{"compound": "gaseous CF3OO", "system": "name: trifluoromethylperoxyl radical", "method": "ωB97X-D3(BJ)", "Hirshfeld charge per F atom [e]": -0.06, "C Hirshfeld charge [e]": 0.28, "least positive oxygen partial atomic charge (Hirshfeld) [e]": -0.06, "most positive Hirshfeld charge on a single O atom [e]": -0.03, "Hirshfeld spin population per F atom": 0.00, "spin population (Hirshfeld) of the carbon atom": 0.01}